Computed values

Calculations on the Ti-S pair (Ti on Ru's site and S on Ru's site) in Ru (P63/mmc) (96-site supercell, 3.75 Å apart, on lattice sites 4.27 Å apart, sharing 3 host neighbours) with RPBE on rescaled r²SCAN geometries (remark: the same calculation in r2SCAN missed its lab check on indium's pairs in Cu and Ag) yield a binding energy (positive for attraction) of -0.008 eV.